RPBE predicts that the (001) facet of tetragonal Ti-Ni-Ag compound Ti4NiAg (P4/mmm, no. 123) has a DFT (RPBE) adsorption energy for H* of -0.69 eV.
RPBE predicts that B2 LiMg (Pm-3m, no. 221) has a DFT (RPBE) adsorption energy for H* of -0.28 eV.
RPBE predicts that the (110) facet of cubic Sc-Mg-Ag compound ScMg2Ag (Fm-3m, no. 225) (slab: large) has a DFT (RPBE) adsorption energy for H* of -0.61 eV.
RPBE predicts that the (121) facet of tetragonal Zr-In compound Zr2In3 (P4/m, no. 83) has a DFT (RPBE) adsorption energy for H* of -0.65 eV, a ΔE_OH* (RPBE) of -1.489 eV and a RPBE adsorption energy of H relative to that of OH of 0.84 eV.
RPBE gives the (100) surface of rock-salt LaP (Fm-3m) a DFT (RPBE) adsorption energy for H* of 0.47 eV.
RPBE predicts that the (010) surface of NiP (Pbca) has a DFT (RPBE) adsorption energy for H* of -0.12 eV, a DFT (RPBE) adsorption energy for S* of 0.05 eV and a hydrogen adsorption energy minus sulfur adsorption energy calculated with the RPBE functional of -0.17 eV.
RPBE predicts that the (310) facet of tetragonal hafnium zirconium carbide (Hf4ZrC5) (I4/m, no. 87) (slab: large) has a DFT (RPBE) adsorption energy for H* of -0.42 eV.
RPBE predicts that LaSnBi (Cmcm) (remark: −0.09 eV on another face) has a DFT (RPBE) adsorption energy for H* of -0.36 eV.